crystal & symmetry & case & theory & remark & result \\
\hline
3C-SiC & F-43m & interstitial Al & r2SCAN with HSE06 band edges & a lower state may be missing; an unsure finite-size correction & (3+/2+) thermodynamic transition level above the valence band edge 1.69 eV; (3+/2+) thermodynamic transition level below the conduction band edge 0.53 eV \\
cuprite dicopper oxide & - & antimony on the copper site (SbCu) & r2SCAN with HSE06 band edges & spin-orbit coupling matters here, and is left out & (2+/+) thermodynamic transition level above the valence band edge 0.55 eV; (2+/+) thermodynamic transition level below the conduction band edge 1.48 eV; (+/0) thermodynamic transition level above the valence band edge 1.05 eV; (+/0) thermodynamic transition level below the conduction band edge 0.99 eV \\
cubic diamond (carbon) & - & hydrogen interstitial ($\mathrm{H_{i}}$), net spin 0 μB at charge +1 and 1 μB at charge 0 & HISS & this method missed its lab check & (+/0) thermodynamic transition level above the valence band edge 1.81 eV; (+/0) thermodynamic transition level below the conduction band edge 4.21 eV \\
h-boron nitride & - & silver interstitial ($\mathrm{Ag_{i}}$) & G0W0@r2SCAN + r2SCAN+rVV10 relaxation energies & a lower state may be missing; less sure for a partly filled d or f shell; the host's gap may be too narrow; not converged with the cell's size; not checked against measurements & (+/0) thermodynamic transition level above the valence band edge 4.37 eV; (0/−) thermodynamic transition level above the valence band edge 4.70 eV \\
bixbyite In2O3 & Ia-3 & Ir on In's site, on the 8a site with 6 O neighbours at a mean 2.18 Å & r2SCAN with HSE06 band edges & a lower state may be missing; spin-orbit coupling matters here, and is left out; less sure for a partly filled d or f shell; the host's gap may be too narrow & (3+/2+) thermodynamic transition level above the valence band edge 0.64 eV; (3+/2+) thermodynamic transition level below the conduction band edge 1.96 eV; (2+/+) thermodynamic transition level above the valence band edge 1.34 eV; (2+/+) thermodynamic transition level below the conduction band edge 1.26 eV; (+/0) thermodynamic transition level above the valence band edge 2.22 eV; (+/0) thermodynamic transition level below the conduction band edge 0.39 eV \\
bixbyite yttrium(III) oxide & - & platinum on the yttrium site (PtY), on the 24d site with 6 O neighbours at a mean 2.28 Å & DFT-HSE06 & spin-orbit coupling matters here, and is left out; less sure for a partly filled d or f shell; the host's gap may be too narrow & (2+/+) thermodynamic transition level above the valence band edge 0.98 eV; (2+/+) thermodynamic transition level below the conduction band edge 4.67 eV; (−/3−) thermodynamic transition level above the valence band edge 3.88 eV; (−/3−) thermodynamic transition level below the conduction band edge 1.77 eV \\
MgAl2O4 spinel & Fd-3m & Ba on Mg's site & DD-RSH-CAM & the carriers may be the host's own; a charge may not be stable; the host's gap may be too wide & (2+/0) thermodynamic transition level above the valence band edge 2.22 eV; (2+/0) thermodynamic transition level below the conduction band edge 7.02 eV \\
free-standing single layer of 2H-MoSe$_{2}$ with one Mo atom removed & - & - & dielectric-dependent range-separated hybrid r2SCAN & the defect holds the carrier little better than the perfect sheet does; a charge is only barely stable; such values missed their lab check & (−/2−) thermodynamic transition level above the valence band edge 2.39 eV; (−/2−) thermodynamic transition level below the conduction band edge 0.04 eV; (-1/-2) transition level referenced to vacuum -3.59 eV \\